DFT results

We ran DFT-HSE06 on a 2D sheet of InGaSe2 (180°-twisted bilayer with Se in the hollow position) (remark: doubtful) and found that its valence band maximum below the vacuum level is 5.75 eV.
We ran PBE+D3(BJ) on a 2D sheet of BiSbTe3 (double layer, interlayer rotation 180°, Te–Te eclipsed across the interface) (remark: doubtful) and found that its valence band maximum below the vacuum level is 4.95 eV.
When a 2D sheet of ZrSSe (180°-twisted bilayer, S-on-Se stacking) is calculated with HSE06@PBE (remark: doubtful), the valence band maximum below the vacuum level is 6.25 eV.
We ran DFT-PBEsol on a 2D sheet of MoSeTe (180°-twisted bilayer, Se-on-Te stacking) (remark: doubtful) and found that its valence band maximum below the vacuum level is 4.29 eV.
We ran HSE06@PBE on a 2D sheet of GaS and found that its valence band maximum below the vacuum level is 6.74 eV.
We ran DFT (LDA) on a 2D sheet of BiSbSe3 (180°-twisted bilayer, Se-on-Bi stacking) (remark: doubtful) and found that its valence band maximum below the vacuum level is 5.69 eV.
When a 2D sheet of GaSe (180°-twisted bilayer, Se-on-Ga stacking) is calculated with PBEsol+D3(BJ), the valence band maximum below the vacuum level is 5.43 eV.
We ran PW91 on a 2D sheet of WS2 (180°-twisted bilayer, S-on-W stacking) and found that its valence band maximum below the vacuum level is 5.32 eV.
We ran RPBE+D3 on a 2D sheet of Bi2Te2S (double layer, interlayer rotation 180°, Te–Te eclipsed across the interface) and found that its valence band maximum below the vacuum level is 5.25 eV.
When a 2D sheet of Bi2SeTe2 is calculated with MS2 (remark: doubtful), the valence band maximum below the vacuum level is 6.00 eV.
When a 2D sheet of CdInAlS4 (bilayer, one layer rotated by 180°, S over deeper-lying S) is calculated with HSE06@PBE (remark: doubtful), the valence band maximum below the vacuum level is 5.75 eV.
When a 2D sheet of Zn2PBr (bilayer, parallel stacking, Br over Zn) is calculated with DFT-HSE06 (remark: doubtful), the valence band maximum below the vacuum level is 4.51 eV.
We ran DFT-r2SCAN on a 2D sheet of WSeTe (180°-twisted bilayer, Se-on-Te stacking) (remark: doubtful) and found that its valence band maximum below the vacuum level is 4.02 eV.
We ran PBE+D3(BJ) on a 2D sheet of Tl2O (double layer, interlayer rotation 180°, Tl–Tl eclipsed across the interface) and found that its valence band maximum below the vacuum level is 4.50 eV.
When a 2D sheet of GeSb2Te4 is calculated with PBE+D2 (remark: doubtful), the valence band maximum below the vacuum level is 4.53 eV.
We ran DFT (LDA) on a sheet of CdI2 (two layers, turned 180°, I over I) and found that its valence band maximum below the vacuum level is 6.33 eV.